Computed values

[DFT (PBEsol)] Fe2BiSbO8 [Immm] (remark: not the ground state; doubtful): atomic volume = 11.2 Å3/atom
[optB88-vdW] ScAu5 [P4/mmm]: DOS within ~0.2 eV of E_F = 0.391 states/eV per atom
[rVV10] TiMoS3Se [P3m1], +2.25% strain applied along the [11-20] axis: DOS within ~0.2 eV of E_F = 0.434 states/eV per atom, energy difference ΔE with respect to the unstrained lattice = 4.245 meV per atom, σ_uniaxial (tensile > 0) = 2.980 GPa
[DFT (PBEsol)] V (vanadium) [Im-3m]: unit-cell parameter a = 2.958 Å, crystallographic density D_x = 6.536 g/cc, mean NN distance = 2.562 Å; vs measured: a = 3.03 Å (bcc), density = 6.09 g/cm³ (298 K, X-ray density)
[r2SCAN meta-GGA] Ba5P4 [Cmce], (001) plane strained biaxially by +3%, remaining dimensions unchanged: energy difference ΔE with respect to the unstrained lattice = 15.96 meV per atom, mean in-plane normal stress in the tension-positive convention = 2.434 GPa
[TM] SrCaMg2 [C2/m]: DOS within ~0.4 eV of E_F = 0.860 states/eV per atom
[r2SCAN meta-GGA] ScIrSi3 [I4mm], on the lattice of YIrSi3 (remark: without LO-TO splitting): highest-frequency Γ mode without LO–TO splitting = 429 cm-1
[PET-OMAD-S (machine-learned potential)] LaIrAl5 [P4/mmm] (remark: without LO-TO splitting): highest-frequency Γ mode without LO–TO splitting = 369 cm-1
[TM] Ta3CN2 [P-62m]: formation energy from the elements = -0.97 eV per atom
[GFN1-xTB (tight binding)] In2Ga2AlP5 [I-4m2]: atomic volume = 23.4 Å3/atom
[DFT (PBEsol)] LaHfAs [P4/nmm]: ρ(300 K) = 34.7 μΩ cm
[PET-OMAD-S (machine-learned potential)] Hf2AlC [R3m]: elastic constant C44 = 79.05 GPa, Voigt-Reuss-Hill Poisson ratio ν_VRH = 0.229, aggregate compressional wave velocity V_P = 4.840 km s⁻¹, polycrystalline shear wave velocity = 2.869 km s⁻¹, Debye temperature Θ_D from the average sound velocity = 373.0 K